Calculations on F replacing O paired with As replacing Si (F_O–As_Si) in alpha-quartz silicon dioxide (charge -1, spin 1/2, about C1 symmetry, nucleus: Si with 4 O at 1.60 to 1.63 Å, 3.0 Å from the atom with the most spin) with HSE06 (remark: this charge is never the stable one) yield a spin-up minus spin-down electron count in the atom's Voronoi cell of 0.002 electrons, a spin-up minus spin-down s occupation in the atom's PAW sphere of 0.001 electrons and a PAW-sphere p spin population of the atom of 0.001 electrons.

With r²SCAN+rVV10, we obtain for the reaction Al(CH3)3(g) → Al(CH3)2* + CH3* (dissociative adsorption; Al(CH3)2 goes to the P atom and CH3 to the In atom) at two bonded surface atoms (bare In and bare P) on clean InP(110) (1.47 nm² cell) (remark: charges from the smooth valence density) an effective Bader charge at the TS geometry of the P atom taking part in the reaction of -1.31 e, an effective Bader charge at the TS geometry of the In atom taking part in the reaction of 0.98 e, an effective Bader charge at the TS geometry of the Al atom taking part in the reaction of 2.21 e and an effective Bader charge at the TS geometry of the C atom taking part in the reaction of -0.37 e.

Calculations on a C atom (in C10H24MoN3; bonded to 3 H and C; one of 6 alike) of the adsorbed product of the step O-H* + Mo(NtBu)2(NMe2)2 → O-Mo(NtBu)2(NMe2)* + HNMe2 on hydroxylated α-Al2O3 (0001) facet with bridge-bonded OH at a surface concentration of 15.3/nm² (coverage 0.73 per nm²) with r²SCAN on r²SCAN+rVV10 geometries (remark: the product may have lower forms) yield a ground-state Bader charge of C of 0.06 e, a q_Bader(C) with the core hole (hole charge included) of -1.10 e, a number of electrons gained by the adsorbate on core-hole formation from Bader analysis, which overestimates the charge transfer of 0.11 and a range (max − min) of C 1s shifts over like atoms in the initial-state approximation of 0.24 eV.

With HSE06, we obtain for an As DB (backed by 2 Ga) near the Al2O3/GaAs(001) interface (As-terminated GaAs) (0.7 Å into the GaAs from interface 1, the upper As-terminated (001) face of GaAs against Al2O3, total charge +1, reaction: As-H + H on an anion → bare As + H2) (remark: one path at one site in one model; the bonds that change differ from those named; not checked against measurements) a forward reaction barrier of 0.21 eV, a reverse energy barrier of 2.08 eV and a ΔE = E_final − E_initial of -1.87 eV.

With transition-state theory on rev-vdW-DF2//r²SCAN+rVV10, we obtain for tetrakis(dimethylamido)hafnium adsorbed on a full inhibitor layer of trimethoxy(propyl)silane (bound by Si(nPr)(OMe)3 + H* → SiC5H13O2* + CH4O; 1.8 per nm²) on TiN(111), with a full layer of O in the places of the next N, and H on one O in three (1.62 nm² cell, gas at 10 Pa) (remark: not checked against measurements; with estimated vibrations) a log10 of the equilibrium site occupancy (fraction of sites) by the intact molecule at 250 °C, neglecting reactions of -8.4.

Calculations on the H⁻ + TiF3⁺ ion-pair channel of gas-phase TiHF3 under electron impact with r²SCAN-D4//ωB97X-D3(BJ) (remark: not checked against measurements) yield a 0 K thermochemical limit for the reaction of 10.89 eV.

Calculations on the reaction Hf-N + H2O → Hf-OH + H-N of one molecule with one Hf-N bond in amorphous phase of Hf2Si2O5N2 (lowest found in a search over such bonds) with r²SCAN on r²SCAN+rVV10 geometries (remark: barely checked against measurements; a learned potential made the glass; probably about 0.2 eV too low, to judge by coupled cluster on molecules; the search is unsure in glasses with a metal; the attacked bond doesn't fully break) yield a transition-state energy relative to the gas-phase molecule and pristine glass of -0.44 eV.

Calculations on Mg_Al substitution at the (101)[010] STGB in θ-CuAl2 (4.34 solute atoms per nm²) with r2SCAN (remark: a lower structure of the clean boundary exists) yield a min. Mg-Cu interatomic distance, d_min of 2.62 Å, a min. Mg-Al interatomic distance, d_min of 2.92 Å, a Bader charge q_B of the Mg impurity of 1.57 e and an expansion normal to the boundary relative to the clean boundary of 0.13 Å.

With r²SCAN+rVV10, we obtain for Si-doped t-ZrO2 (P42/nmc, 12.5% cation substitution, dopants clustered on adjacent sites) (stress-free, Zr28Si4O64 cell) (remark: the tetragonal cell is distorted, and is tetragonal only on average) a Q_Bader(Si), mean of 3.31 e, a Q_Bader(Zr), mean of 2.70 e and a Q_Bader(O), mean of -1.39 e.

Calculations on F in place of one Si atom 3.1 Å below the Si-terminated PtSi(011) surface (axes b < a < c) with rev-vdW-DF2 yield a height h of F above the top atoms of the bare surface of -3.26 Å, a displacement Δr of F from its nominal lattice site of 0.61 Å, a minimum F–Pt interatomic distance of 2.25 Å, a Bader charge of the fluorine atom of -0.68 e and a maximum host-atom displacement of 0.37 Å.

Calculations on dissociative ionization of gaseous SiHFI2 into SiFI2 + H⁺ + 2 e⁻ by electron impact with r²SCAN-D4//ωB97X-D3(BJ) (remark: not checked against measurements) yield a 0 K thermochemical limit for the reaction of 17.12 eV.

With r²SCAN-D4//ωB97X-D3(BJ), we obtain for gaseous CCl2 (name: dichloromethylene) (remark: not checked against measurements) a vertical first electron affinity of 1.34 eV and a vertical detachment energy of the anion of 2.05 eV.

With r²SCAN+rVV10//rev-vdW-DF2, we obtain for the reaction MoCl5(g) + 5/2 SiH4(g) → Mo(s) + 5/2 SiCl2(g) + 5 H2(g) (remark: this method missed its lab check, putting depositions too far uphill) a ΔE_el for the reaction of 0.99 eV, a reaction free energy at 200 °C with each gas at 1 bar of -1.71 eV, a reaction free energy at 300 °C with each gas at 1 bar of -2.22 eV and a reaction free energy at 400 °C with each gas at 1 bar of -2.74 eV.

With HSE06 on r²SCAN+rVV10 geometries, we obtain for monoclinic (P21/c) ZrO2 with Lu on 3.12% of the cation sites and Nb on 3.12% of the cation sites (stress-free, one quasi-random Zr30LuNbO64 cell) (remark: not checked against measurements) an energy above the polar orthorhombic phase (Pca2_1) of -59.6 meV per formula unit.

Calculations on the midpoint configuration between AbC AcB and AbC BaC in antiparallel-stacked bilayer PtSe2 (at -4% biaxial strain, sites lettered from the bottom, anions in capitals) with HSE06-D3(BJ) on r²SCAN+rVV10 geometries (remark: not checked against measurements; sensitive to the layer spacing, which this method didn't relax) yield a stacking energy with respect to AbC AcB of 36.28 meV per unit cell.

Calculations on CH3CH2CH2CH3* → CH3CH2CH2CH2* + H* on Ir(211) with harmonic transition-state theory on RPBE//rev-vdW-DF2 (remark: the reactant is unbound in this method, so this means little) yield a log10 of the rate constant of the forward reaction in s⁻¹ at 200 °C of 8.0, a log10 of the rate constant of the forward reaction in s⁻¹ at 300 °C of 8.7 and a log10 of the rate constant of the forward reaction in s⁻¹ at 400 °C of 9.2.

Calculations on one W atom filling a single Ni vacancy 2.1 Å beneath the Al/Ni-terminated (110) facet of NiAl with r²SCAN+rVV10 on rescaled rev-vdW-DF2 geometries (remark: the same calculation in rev-vdW-DF2 missed its lab check on pure metals) yield an incorporation energy of W in place of Ni with respect to crystalline W and ferromagnetic crystalline Ni of 2.85 eV and a segregation energy relative to the equivalent site 4.2 Å below the surface (negative if this site is favored) of 0.26 eV.

With harmonic transition-state theory on optB88-vdW//rev-vdW-DF2, we obtain for CH2NH* → CH2N* + H* on Rh(111) (remark: the same calculation in rev-vdW-DF2 missed its lab check on barriers) a log10 of the rate constant of the forward reaction in s⁻¹ at 200 °C of 3.4, a log10 of the rate constant of the forward reaction in s⁻¹ at 300 °C of 5.2, a log10 of the rate constant of the forward reaction in s⁻¹ at 400 °C of 6.5, a log10 of the reverse rate constant in s⁻¹ at 300 °C, per site at unit coverages of 2.7 and a log10 of the reaction probability per incident gas molecule at 300 °C of 0.0.

With r²SCAN+rVV10, we obtain for SiMe3Cl adsorbed on hydroxylated monoclinic ZrO2(-111), with 4.5 bridging OH per nm² (coverage 0.75 per nm², intact) (remark: at best metastable, as a reacted form is lower in r2SCAN+rVV10) a Bader charge on the adsorbate (net, positive for electron loss) of 0.01 e and a ΔE_vac on adsorption of -0.55 eV.

With a collision-limit estimate on ωB97M(2)//PBE0-D3(BJ), we obtain for the gas-phase reaction AgCl(C2H4) → AgCl + C2H4 (remark: not checked against measurements) a log10 k_∞ (s⁻¹), upper bound, 200 °C of 4.4, a log10 k_∞ (s⁻¹), upper bound, 300 °C of 6.6 and a log10 k_∞ (s⁻¹), upper bound, 400 °C of 8.2.

Calculations on a surface Hf atom (bonded to 3 O and 4 F, and to O of the adsorbate; 2.1 Å below the adsorbate-free surface's top heavy atom) beside intact adsorbed HCOOH on fluorinated monoclinic HfO2(-111), with 18.3 F per nm² (coverage 0.76 per nm²) with r²SCAN on r²SCAN+rVV10 geometries (remark: the surface is metastable, as it has a lower form; a bond of the surface opens) yield a ground-state Bader charge of Hf of 2.74 e and a q_Bader(Hf) with the core hole (hole charge included) of 2.92 e.

With LAK on r²SCAN geometries, we obtain for a Ga atom (neighbours O at 1.85, 1.85 and 1.90 Å; H at 1.60 Å; nearest metal Zn at 3.05 Å; 1.6 Å from the defect) at an O vacancy holding one H (charge +1; as H on metal; the missing O was bonded to 1 Ga and 2 Zn; nearest metals Ga at 1.7 Å, Zn at 2.2 Å, Zn at 2.3 Å, Ga at 3.2 Å and Ga at 3.4 Å) in InGaZnO4 (amorphous) (remark: such values missed their lab check; a learned potential made the glass) a ⁷¹Ga QCC (C_Q) of -12.7 MHz and an asymmetry η_Q of the quadrupole coupling tensor of 0.58.

Calculations on the gas-phase reaction H2O + SiF(OSiH3)3 → HF + Si(OH)(OSiH3)3 (second reactant: a molecular model of a fluoride; surface modeled: silica) with transition-state theory with Eckart tunneling on CCSD(T)//ωB97X-D3(BJ) (remark: not checked against measurements) yield a log10(k_∞/cm³ molecule⁻¹ s⁻¹) at 100 °C of -31.0, a log10(k_∞/cm³ molecule⁻¹ s⁻¹) at 200 °C of -27.4, a log10(k_∞/cm³ molecule⁻¹ s⁻¹) at 300 °C of -25.0 and a log10(k_∞/cm³ molecule⁻¹ s⁻¹) at 400 °C of -23.3.

Calculations on the gas-phase oxidative addition Ru(dmbd)(CO)2 + H2 → RuH2(dmbd)(CO)2 (dmbd: 2,3-dimethylbutadiene) with ωB97X-D3(BJ) (remark: a species has a lower, rearranged form; the path may end in a higher isomer of the product) yield a H–H distance of the broken bond in the product of 3.20 Å, a Mayer bond index of the former H–H bond in the product of 0.00, a Ru-H distance (shorter new bond in the product) of 1.63 Å, a Ru-H Mayer bond order (shorter new bond in the product) of 0.75, a Ru-H distance (longer new bond in the product) of 1.65 Å and a Ru-H Mayer bond order (longer new bond in the product) of 0.76.